Calculated properties

We ran SevenNet-0 (machine-learned potential) on Fe₇Pt₈Mn [Cmmm, orthorhombic] and found that its lowest zone-center optical phonon frequency (negative if imaginary) is -43.43 1/cm.

We ran PBEsol on Ga₇P₄As₃ [R3, rhombohedral] (+0.5% biaxial strain parallel to (0001)) and found that its lowest zone-center optical phonon frequency (negative if imaginary) is 85.51 1/cm.

We ran bond-order (force field) on CdZnTe₂ [P3m1, trigonal] (+0.75% biaxial strain parallel to (0001)) and found that its lowest zone-center optical phonon frequency (negative if imaginary) is 62.44 1/cm.

We ran PET-MAD-S 1.6+D3(BJ) (machine-learned potential) on zinc metastannate (ZnSnO₃) [R3m, rhombohedral] and found that its lowest zone-center optical phonon frequency (negative if imaginary) is 129.6 1/cm.

We ran LDA on HgO [P3221] (-1.5% biaxial strain in the (0001) plane) and found that its lowest zone-center optical phonon frequency (negative if imaginary) is 37.78 1/cm.

We ran SevenNet-l3i5+D3(BJ) (machine-learned potential) on marcasite-type ruthenium diarsenide and found that its lowest zone-center optical phonon frequency (negative if imaginary) is 82.03 1/cm.

We ran MACE-MPA-0 (machine-learned potential) on Co₃Pt₃Fe₂ [R3m, rhombohedral] and found that its lowest zone-center optical phonon frequency (negative if imaginary) is 29.71 1/cm.

We ran MACE-MPA-0 (machine-learned potential) on PbGe₃O₈ [Cmmm, orthorhombic] and found that its lowest zone-center optical phonon frequency (negative if imaginary) is 91.77 1/cm.

When KCdBi [P4/nmm, tetragonal] is calculated with PBEsol, the lowest zone-center optical phonon frequency (negative if imaginary) is 26.84 1/cm.

We ran r²SCAN+D4 on InNa2AgO2 [I4mm] and found that its lowest zone-center optical phonon frequency (negative if imaginary) is 31.87 1/cm.

When zinc tin antimonide (ZnSnSb₂) [I-42d, tetragonal] (ε = +1.6% along [001], all other strain components zero) is calculated with PBEsol, the lowest zone-center optical phonon frequency (negative if imaginary) is 45.49 1/cm.

We ran GFN1-xTB (tight binding) on CuAu-ordered AlGaAs2 [P-4m2] and found that its lowest zone-center optical phonon frequency (negative if imaginary) is 57.29 1/cm.

We ran SevenNet-0 (machine-learned potential) on Cu₅ZnO₆ [P-3m1, trigonal] and found that its lowest zone-center optical phonon frequency (negative if imaginary) is -229.5 1/cm.

When Ba₂SrTi₃O₉ [Cmmm, orthorhombic] is calculated with MACE-MPA-0 (machine-learned potential), the lowest zone-center optical phonon frequency (negative if imaginary) is -200.6 1/cm.

We ran PBE on SnHfO₄ [Cmmm, orthorhombic] (with the lattice vectors of SnGeO₄) and found that its lowest zone-center optical phonon frequency (negative if imaginary) is -138.2 1/cm.

We ran PBEsol on AgAlO2 [P63/mmc] (+1% biaxial strain in the (0001) plane) and found that its lowest zone-center optical phonon frequency (negative if imaginary) is 48.58 1/cm, its one-third of the trace of the high-frequency dielectric tensor is 5.888, its polarization-averaged long-wavelength refractive index is 2.426 and its ne − no is -0.171.

When WMo [Cmmm, orthorhombic] is calculated with PET-OMat-S (machine-learned potential), the lowest zone-center optical phonon frequency (negative if imaginary) is 137.2 1/cm.

When NaBaZrNbO₆ [F-43m, cubic] is calculated with SevenNet-0 (machine-learned potential), the lowest zone-center optical phonon frequency (negative if imaginary) is -54.79 1/cm.

We ran PBE on Ba₂ScBiO₆ [P4/mmm, tetragonal] and found that its lowest zone-center optical phonon frequency (negative if imaginary) is 75.85 1/cm.

We ran PET-OMat-S (machine-learned potential) on Mg₂FeRhNi₄C₂ [I4/mmm, tetragonal] and found that its lowest zone-center optical phonon frequency (negative if imaginary) is 99.83 1/cm.

When Hf₄Zr₃N₇ [R-3m, rhombohedral] is calculated with PET-OMAD-S (machine-learned potential), the lowest zone-center optical phonon frequency (negative if imaginary) is 67.09 1/cm.

When zinc silicon nitride (ZnSiN₂) [R3m, rhombohedral] (-2% biaxial strain parallel to (0001)) is calculated with PBE, the lowest zone-center optical phonon frequency (negative if imaginary) is 161.3 1/cm.

We ran PBEsol on GaAlP₂ [P3m1, trigonal] and found that its lowest zone-center optical phonon frequency (negative if imaginary) is 85.78 1/cm, its one-third of the trace of the high-frequency dielectric tensor is 9.447 and its polarization-averaged long-wavelength refractive index is 3.074.

When InGaSSe [P-6m2, hexagonal] (ε = -3% along [1-100], all other strain components zero) is calculated with PBE+D3(BJ), the lowest zone-center optical phonon frequency (negative if imaginary) is 17.47 1/cm.

When PbAl₄ [R-3m, rhombohedral] is calculated with PET-OMat-S (machine-learned potential), the lowest zone-center optical phonon frequency (negative if imaginary) is 28.20 1/cm.

When TaNb5N6 [P-6m2] is calculated with SevenNet-0 (machine-learned potential), the lowest zone-center optical phonon frequency (negative if imaginary) is 63.81 1/cm.

When Zn₃S₂Se [P3m1, trigonal] (under an applied pressure of 6 GPa) is calculated with Stillinger-Weber (force field), the lowest zone-center optical phonon frequency (negative if imaginary) is 81.59 1/cm.

We ran LDA on IrMnS₄ [P2₁/c, monoclinic] and found that its lowest zone-center optical phonon frequency (negative if imaginary) is 150.1 1/cm.

When SiGe [Amm2, orthorhombic] (-1.2% biaxial strain parallel to (100)) is calculated with PBE, the lowest zone-center optical phonon frequency (negative if imaginary) is 70.44 1/cm.

We ran PBE on In₂GaAlO₆ [P-6m2, hexagonal] (+2% biaxial strain parallel to (0001)) and found that its lowest zone-center optical phonon frequency (negative if imaginary) is 86.56 1/cm.

We ran SevenNet-l3i5 (machine-learned potential) on Th₂Tl [I4/mcm, tetragonal] and found that its lowest zone-center optical phonon frequency (negative if imaginary) is 29.21 1/cm.

We ran MACE-MPA-0 (machine-learned potential) on Sn₄SSeTe₂ [P2/m, monoclinic] and found that its lowest zone-center optical phonon frequency (negative if imaginary) is -50.14 1/cm.